formula & space group & method & result \\
\hline
NbOsSb & F$\bar{4}$3m & DFT (r2SCAN) & volume 19.9 Å³/atom \\
CrNi2Rh & Pmm2 & DFT (r2SCAN) & closest Cr–Ni contact distance 2.45 Å; nearest-neighbour spacing d(Ni–Ni) 2.50 Å; closest Ni–Rh contact distance 2.52 Å \\
ScU$_3$O$_{10}$ & P$\bar{1}$ & r²SCAN+U & E$_{form}$ -3.40 eV atom⁻¹ \\
Ag$_3$SbF$_8$ & C222 & r²SCAN+rVV10 & mass density 5.00 g/cm³ \\
BaPt$_3$ & R$\bar{3}$m & DFT (r2SCAN) & DOS at the Fermi level 0.53 per eV per atom \\
AgZnF3 & R-3 & DFT (r2SCAN) & C$_{11}$ 103 GPa; C$_{12}$ 73.1 GPa; C$_{13}$ 70.1 GPa; C$_{33}$ 96.1 GPa; C$_{44}$ 7.6 GPa; C$_{14}$ -0.4 GPa \\
Pb2NiWO6 & Fm-3m & r²SCAN+U & largest magnetic moment from the spin density integrated over an atomic sphere 1.72 μ_B \\
PdSn4Se3 & Pm & r²SCAN+rVV10 & E$_{form}$ -0.38 eV atom⁻¹ \\
Fr2RbScF6 & Fm-3m & DFT (r2SCAN) & closest Sc–F contact distance 2.02 Å; closest Rb–F contact distance 2.70 Å; closest Fr–F contact distance 3.36 Å \\
RbCeBeSe3 & P21/m & r²SCAN+rVV10 & magnitude of the Be quadrupole coupling constant 0.455 MHz; Be NQR frequency ν$_{NQR}$ (highest line) 0.230 MHz \\
CoGaCrO$_4$ & P4$_1$22 & r²SCAN+U & formation energy relative to the convex hull 19 meV/atom; mass density 5.65 g/cm³ \\
MnSiF$_6$·6H$_2$O & P$\bar{3}$ & hybrid DFT (HSE06) & largest absolute integrated magnetization in any Mn atomic sphere 4.32 μ_B \\